{"formula": "isolated neutral N–Ag diatomic system", "case": "ΔE = E_pair − ΣE_atom, lowest electronic state identified", "xc": "scalar-relativistic CCSD(T)", "remark": "not checked against measurements", "energy relative to the separated atoms at R = 0.45 Å [eV]": 917.6, "energy relative to the separated atoms at R = 0.5 Å [eV]": 681.8, "energy relative to the separated atoms at R = 0.6 Å [eV]": 374.1, "energy relative to the separated atoms at R = 0.7 Å [eV]": 208.6, "energy relative to the separated atoms at R = 0.8 Å [eV]": 120.8, "energy relative to the separated atoms at R = 0.9 Å [eV]": 72.44}
{"formula": "amorphous gallium-zinc oxide (1:2 Ga:Zn)", "case": "Ga atom (bonded to 4 O; 3.42 Å from the defect) at an O vacancy holding two H (charge 0; as two H on metals; the missing O was bonded to 2 Ga and 1 Zn; nearest metals Ga at 1.8 Å, Zn at 2.0 Å, Zn at 2.5 Å, Zn at 2.6 Å and Zn at 3.5 Å)", "xc": "LAK on r²SCAN geometries", "remark": "such values missed their lab check; a learned potential made the glass; includes a lasting rearrangement of the glass", "⁷¹Ga quadrupole coupling C_Q (eQV_zz/h) [MHz]": 11.8}
{"formula": "OH-terminated α-Al2O3(0001) with 15.3 bridging OH nm⁻²", "case": "band of the O-Si stretch of SiH2 bonded to Cl and O (one mode per cell) at the reacting site after the step O-H* + SiH2Cl2 → O-SiH2Cl* + HCl, supercell cross-section 1.4 nm²", "xc": "rev-vdW-DF2", "remark": "the product may have lower forms", "⟨d⟩ of the stretching bonds [Å]": 1.626}
{"formula": "Si(110):H", "case": "neutral Ge atom on Si's site, periodic surface cell, 1.25 nm²", "xc": "rev-vdW-DF2//r²SCAN+rVV10", "remark": "r2SCAN+rVV10 missed its lab check", "surface segregation energy from the 6th atomic layer, negative if favorable [eV]": 0.11, "E_seg (layer 6 → layer 2), negative if favorable [eV]": -0.01, "energy change on moving the atom from the sixth layer to the third layer [eV]": 0.00, "segregation energy from layer 6 to layer 4, negative if favorable [eV]": 0.00}
{"formula": "InGaZnO4 in a low-density amorphous state at 5.24 g/cm³", "case": "Zn atom (bonded to 4 O; 3.86 Å from the defect) at an O vacancy holding one H (charge -1; as H on metal; the missing O was bonded to 2 In and 2 Zn; nearest metals In at 1.5 Å, In at 2.1 Å, Zn at 2.5 Å, Zn at 2.6 Å and Ga at 3.9 Å)", "xc": "r2SCAN", "remark": "such values missed their lab check; a learned potential made the glass; metals trap two of the electrons, and in HSE06 such forms are almost never as stable as charge +1", "nuclear quadrupole coupling constant C_Q of ⁶⁷Zn [MHz]": -8.4, "electric field gradient asymmetry parameter": 0.22}
{"formula": "gas-phase dissociative ionization e⁻ + SiH(NHMe) → SiH + NHMe⁺ (rearranged) + 2 e⁻", "xc": "CCSD(T)//ωB97X-D3(BJ)", "remark": "not checked against measurements", "thermochemical threshold E_th(0 K) [eV]": 10.28}
{"formula": "c-Si", "case": "pair made of interstitial Cr and a substitutional B atom (Cr_i–B_Si), charge 0, spin 5/2, about C3v symmetry, nucleus: Si with 4 Si at 2.35 to 2.36 Å, 4.61 Å from the atom with the most spin, mean of 3 alike", "xc": "r²SCAN on HSE06 geometries", "remark": "the isotropic part lacks core polarization", "²⁹Si isotropic hf coupling (A_xx + A_yy + A_zz)/3 [MHz]": -3.83, "²⁹Si dipolar hyperfine coupling T (A∥ = a_iso + 2T) [MHz]": -0.20}
{"formula": "O2/Ni(111) adsorption system", "xc": "RPBE//rev-vdW-DF2", "remark": "the same calculation in rev-vdW-DF2 missed its lab check", "surface binding energy of the adsorbate, E_b (negative if bound) [eV]": -0.91, "formation energy referenced to gas-phase H2O and H2 [eV]": 3.82}
{"formula": "O interstitial in amorphous In-Ga-Zn-O (In:Ga:Zn = 3:2:1)", "case": "at a site where it rests at charge 0 as a peroxide ion, with O bonded to Ga at 1.91 Å, In at 2.16 Å, and O bonded to Zn at 1.98 Å, Ga at 2.01 Å", "xc": "HSE06", "remark": "a learned potential made the glass; not checked against measurements, and a related check on crystals missed; the RPA puts such levels lower in energy; one site in one model", "E_c − ε(-2/0) [eV]": 0.87}
{"formula": "a-Ta2O5 with OH coverage of 4.7 nm⁻²", "case": "O atom (in Cl2HHfO; bonded to H and Hf; accepting an H bond from O) of the adsorbed product of the step O-HfCl3* + H2O → O-HfCl2(OH)* + HCl (earlier: HfCl4 binds at O-H and loses Cl as HCl), θ = 0.79 nm⁻²", "xc": "PBEsol ΔSCF on r²SCAN+rVV10 geometries", "remark": "not checked against measurements; one small patch, and a learned potential made the glass; the surface is metastable, as it has a lower form; the product may have lower forms", "oxygen 1s core-electron binding energy shift (ΔCEBE) from O bonded to 2 H in gaseous H2O [eV]": -3.73}
{"formula": "Cl on O's site in amorphous In-Ga oxide (In:Ga = 1:2)", "case": "at an O site originally bonded to Ga at 1.82 Å, In at 2.10 Å, In at 2.21 Å", "xc": "DD-PBE0", "remark": "a learned potential made the glass; not checked against measurements; one site in one model", "reaction energy for filling the oxygen vacancy with ½Cl2 (charge state 0 → +1, Fermi level at the CBM, negative if favorable) [eV]": -1.60, "reaction energy for filling the oxygen vacancy with ½Cl2 (charge state +2 → +1, Fermi level at the CBM, negative if favorable) [eV]": -3.10}
{"formula": "rutile GeO2", "case": "F atom occupying an O lattice site (FO)", "xc": "r2SCAN", "fluorine Bader net charge at a total defect charge of +1 [e]": -0.77}
{"formula": "monoclinic HfO2", "sg": "#14", "case": "pair made of a C atom occupying an O lattice site and a C atom occupying an O lattice site (CO–CO), charge +1, spin 1/2, on the O site with 3 Hf at a mean 2.08 Å and the O site with 3 Hf at a mean 2.08 Å, about C1 symmetry, nucleus: Hf with 6 O at 2.05 to 2.21 Å and 1 C at 2.36 Å, 2.36 Å from the atom with the most spin", "xc": "r²SCAN on HSE06 geometries", "remark": "hardly checked against measurements for such a metal; the orbital term is left out, and may be large; the isotropic part lacks core polarization", "¹⁷⁷Hf Fermi contact hyperfine interaction [MHz]": -14.6, "b(¹⁷⁷Hf) in A∥ = a + 2b [MHz]": 1.96}
{"formula": "ZnO (space group P6_3mc) doped with 8.8×10²⁰ cm⁻³ of Zr replacing 2.08% of the Zn atoms", "case": "periodic charge-neutral doping, pristine r2SCAN lattice constants, SOC not included", "xc": "LAK on r²SCAN geometries", "remark": "not checked against measurements", "Fermi level relative to the conduction band minimum of the undoped host at the same electron concentration with a jellium background [eV]": 1.442}
{"formula": "dissociation of adsorbed SiH3OH into adsorbed SiH2OH and H on Mo(110)", "xc": "harmonic transition-state theory on RPBE//rev-vdW-DF2", "remark": "it probably has a faster way to split", "base-10 logarithm of the forward reaction rate constant in s⁻¹ at 200 °C": 9.4, "base-10 logarithm of the forward reaction rate constant in s⁻¹ at 300 °C": 9.9, "base-10 logarithm of the forward reaction rate constant in s⁻¹ at 400 °C": 10.3, "log10 of the reverse rate constant in s⁻¹ at 300 °C, per site at unit coverages": 6.7, "log10 of the reactive sticking probability at 300 °C": 0.0}
{"formula": "ZrCl3(OSiH3)(g) dissociating to ZrCl3(g) and SiH3O(g)", "xc": "B2GP-PLYP-D3(BJ)//ωB97X-D3(BJ)", "remark": "not checked against measurements", "bond strength (BDE, 0 K) [eV]": 5.85}
{"formula": "gas-phase dissociation InH3(NCMe)⁺ (in loosely held pieces) → InH3 + MeCN⁺", "case": "NCMe: acetonitrile", "xc": "ωB97M-V//ωB97X-D3(BJ)", "remark": "not checked against measurements", "dissociation energy D_0 [eV]": 3.94}
{"formula": "solid Ga(C3H9OP)Cl3 (C3H9OP has SMILES CP(C)(C)=O)", "case": "molecular crystal, space group Cc, 2 formula units per primitive cell", "xc": "rev-vdW-DF2", "remark": "this method missed its lab check on differences between like compounds; melting and decomposition are ignored; this method overstates metal-organics' vapor pressures, on average over tenfold; this functional's sublimation energies depend on the pseudopotentials", "log10 VP (Pa, 25 °C)": -5.0, "log10 VP (Pa, 125 °C)": 0.2, "log10 VP (Pa, 175 °C)": 1.9, "log10 VP (Pa, 225 °C)": 3.2, "T_sub(P_vap = 1 Torr) [K]": 456}
{"formula": "fcc copper (110) surface with one adsorbed sulfur atom per cell", "case": "cell cross-section parallel to the surface: 108 Å²", "xc": "r2SCAN", "remark": "not checked against measurements", "fraction of reflected electrons with conserved in-plane wavevector": 0.64, "share of reflected electrons that change band": 0.00}
{"formula": "gas-phase reaction AsH2(NEt2) → AsH + HNEt2", "xc": "transition-state theory on CCSD(T)//PBE0-D3(BJ)", "remark": "not checked against measurements; the products need a change of spin", "log10 of the first-order rate coefficient at the high-pressure limit, in s⁻¹, at 200 °C": -5.5, "log10 of the first-order rate coefficient at the high-pressure limit, in s⁻¹, at 300 °C": -2.2, "log10 of the first-order rate coefficient at the high-pressure limit, in s⁻¹, at 400 °C": 0.1}
{"formula": "one excess Ni atom in methyl-terminated silicate glass (SiCOH) having 2 methyl groups per 3 Si atoms", "case": "in charge state +1, mean value across supercells", "xc": "r2SCAN", "remark": "the glass is a bond-switching model", "Bader charge of nickel (Ni) at the saddle point of the diffusion hop [e]": 0.76, "net spin moment at the transition state of migration [μ_B]": 1, "nearest-neighbour distance of Ni at the migration saddle point [Å]": 1.93, "E_strain(TS) of the amorphous host, migration [eV]": 0.63}
{"formula": "gas-phase dissociation C6F5 → C6F4 (SMILES Fc1c#cc(F)c(F)c1F) + F", "case": "parent molecule: pentafluorophenyl radical", "xc": "r²SCAN-D4//ωB97X-D3(BJ)", "remark": "not checked against measurements", "bond strength (BDE, 0 K) [eV]": 4.14}
{"formula": "alpha-quartz SiO2", "case": "pair made of a Si-site vacancy and a Zr atom occupying a Si lattice site (VSi–ZrSi), charge -1, spin 1/2, about C1 symmetry, nucleus: Si with 4 O at 1.61 to 1.62 Å, 4.15 Å from the atom with the most spin", "xc": "r²SCAN on HSE06 geometries", "remark": "the isotropic part lacks core polarization", "²⁹Si isotropic hf coupling (A_xx + A_yy + A_zz)/3 [MHz]": -0.85, "²⁹Si dipolar hyperfine coupling T (A∥ = a_iso + 2T) [MHz]": -0.27}
{"formula": "surface reaction SiClCH2CHCH2* → SiCH2CHCH2* + Cl* on the Si-terminated MnP-type RhSi(011) surface (axes b < a < c)", "xc": "rev-vdW-DF2", "remark": "this method missed its lab check", "forward activation barrier from the adsorbed reactant [eV]": 0.29}